First-principles data

Compound & Case & Method & Remark & Screening function Φ(R = 0.8 Å) & Screening function Φ(R = 0.9 Å) & Screening function Φ(R = 1 Å) & Screening function Φ(R = 1.1 Å) & Screening function Φ(R = 1.2 Å) & Screening function Φ(R = 1.3 Å) \\
\hline
isolated neutral Cd–In diatomic system & lowest electronic state found, interaction energy divided by the bare nuclear Coulomb repulsion & scalar-relativistic r2SCAN & not checked against measurements & 0.0156 & 0.0110 & 0.00798 & 0.00579 & 0.00413 & 0.00290 \\